{"compound": "Ga2In4As3Sb3", "space_group": "Pm", "system": "neutral Sb vacancy (V_{Sb}) (next to 2 Ga and 2 In), simulation box of 24 atoms", "method": "GGA-PBEsol", "density of states within about 0.4 eV of the Fermi energy [states/eV per atom]": 0.203}
{"compound": "Ga4NP2As", "space_group": "P3m1", "system": "(11-20) slab, film 3.7 angstroms in thickness", "method": "GGA-PBEsol", "remark": "doubtful: the reference from which the result counts may be unsound", "surface energy γ [J m-2]": 0.4}
{"compound": "IrZnF6", "space_group": "R-3", "system": "neutral Cu at an interstitial site (Cu_{i}), 32-atom supercell, elemental reference states", "method": "SOGGA", "remark": "doubtful: it includes the strain energy of another functional's geometry", "E_form [eV]": 0.8}
{"compound": "Rh2Ti", "system": "(010)-oriented film, thickness ≈ 12 Å, Hf substituted for the outermost Ti", "method": "GGA-PBEsol", "density of states within about 0.2 eV of the Fermi energy [states/eV per atom]": 0.793}
{"compound": "MoSrO4", "space_group": "C2/c", "system": "Au on the Mo site (Au_{Mo}), 1/4 substitution", "method": "LAK", "total spin magnetic moment of the cell [Bohr magnetons]": 3, "maximum atom-resolved spin moment [Bohr magnetons]": 0.567}
{"compound": "HfZrVS6", "space_group": "R3", "method": "rVV10", "density of states within about 0.2 eV of the Fermi energy [states/eV per atom]": 0.546, "degree of spin polarisation around EF [%]": 97.14, "GH [GPa]": 23.86, "Young's modulus (Voigt–Reuss–Hill average) [GPa]": 59.77, "elastic tensor component C11 [GPa]": 125.3, "elastic tensor component C12 [GPa]": 26.46}
{"compound": "Au3Ba2", "space_group": "R-3m", "system": "(10-11) slab, film 12.2 angstroms in thickness", "method": "HSEsol", "remark": "doubtful: it includes the strain energy of another functional's geometry", "surface energy γ [J m-2]": 0.7}
{"compound": "AlGa2Zr", "space_group": "I-4m2", "system": "(100) slab, film 5.8 angstroms in thickness", "method": "HISS", "calculated bandgap [eV]": 0.0}